Calculated properties

ωB97M-V//ωB97X-D3(BJ) predicts that the gas-phase dissociation ZrOI⁺ → ZrO⁺ + I (remark: not checked against measurements) has a ΔE of dissociation at 0 K of 2.92 eV.

ωB97M-V//ωB97X-D3(BJ) gives the gas-phase dissociation Ga(tBu)2⁺ → Ga(tBu)⁺ + tBu (remark: not checked against measurements) a ΔE of dissociation at 0 K of 2.19 eV.

ωB97M-V//ωB97X-D3(BJ) gives the gas-phase dissociation MoMeF3⁻ → MoF3 + CH3⁻ (remark: not checked against measurements) a ΔE of dissociation at 0 K of 3.55 eV.

ωB97M-V//ωB97X-D3(BJ) predicts that cleavage of free SiF₃(NiPr₂)⁺ into SiF₂(NiPr₂) and F with the charge retained on the F fragment (remark: not checked against measurements) has a ΔE of dissociation at 0 K of 15.97 eV.